DFT results

Q: What does r2SCAN give for CaLa2Ni8Pt (R-3m)?
A: The field gradient Vzz (Ca) is 3.86 ×10²¹ V/m², the field gradient's asymmetry (Ca) is 0.00, the quadrupole coupling size (Ca) is 3.81 MHz, the highest NQR line (Ca) is 0.815 MHz, the field gradient Vzz (La) is 2.49 ×10²¹ V/m² and the field gradient's asymmetry (La) is 0.00.

Task: estimate the r2SCAN+U result for Ca<sub>2</sub>MnTiO<sub>6</sub> (I4/m).
Answer: field gradient Vzz (Ca) -3.09 ×10²¹ V/m², field gradient's asymmetry (Ca) 0.00, quadrupole coupling size (Ca) 3.05 MHz, highest NQR line (Ca) 0.654 MHz, field gradient Vzz (Mn) 0.67 ×10²¹ V/m² and field gradient's asymmetry (Mn) 0.00